Calculated properties

PBEsol on HSE06 geometries run on monoclinic HfO2 in P2_1/c, (Li_i + Sn_Hf) complex, charge 0, spin 1/2, about C1 symmetry, nucleus: Sn with 6 O at 2.05 to 2.45 Å and 1 Li at 2.40 Å, part of the defect and with the most spin (remark: this charge is never the stable one) finished: local spin population from Voronoi analysis = 0.343 electrons
r2SCAN on HSE06 geometries run on zinc-blende SiC, (H_i + P_Si) complex, 3C polytype, charge +1, spin 1/2, about C3v symmetry, nucleus: C with 4 Si at 1.86 to 1.89 Å, 4.37 Å from the atom with the most spin, mean of 3 alike (remark: this charge is never the stable one) finished: local spin population from Voronoi analysis = 0.018 electrons